PET-OMat-S (machine-learned potential) run on CoLaBC (space group P4/nmm) finished: energy of formation = -0.23 eV/atom
HSE run on Au4In (space group I4/m), (100) surface, 6.6 Å film (remark: doubtful: it includes the strain energy of another functional's geometry) finished: surface energy = 0.89 J/m2
WC run on K₃SiTe₃ (space group C2/m), neutral Si vacancy (V_Si), 28-site supercell, all Δμ = 0 relative to the elemental phases (remark: doubtful: it includes the strain energy of another functional's geometry) finished: defect formation energy = 2.70 eV
PET-OMAD-S (machine-learned potential) run on Al₅InP₄Sb₂ (space group P3m1), neutral Al-on-Sb antisite (Al_Sb) (next to 1 Al and 3 In), 48-site supercell, all Δμ = 0 relative to the elemental phases finished: defect formation energy = 0.66 eV
r²SCAN run on Ni₂Mn (space group I4₁/amd), (001)-oriented surface, d_slab = 21.5 Å (remark: doubtful: it includes the strain energy of another functional's geometry) finished: surface energy = 2.09 J/m2
DD-r2SCANH run on Ga₄ZnGeN₆ (space group Cm) finished: calculated widest gap near the Fermi level = 3.133 eV, calculated gap between filled and empty levels = 3.133 eV
r²SCAN run on InNi₃ (space group Pm3̄m), Au incorporated on the Ni sublattice (Au_Ni), substituted fraction x = 1/24 finished: substitution energy = 0.07 eV
HISS run on Rh₂BaGeP, (100) thin film, thickness ≈ 8 Å, Ru substituted for the outermost Rh finished: work function = 4.17 eV